MnCrO4 [No. 63]
functional: PBEsol+U
remark: not the ground state
largest spin moment on one atom: 4.412 μB

Eu4Bi2O [I4/mmm]
functional: r²SCAN
largest spin moment on one atom: 6.580 μB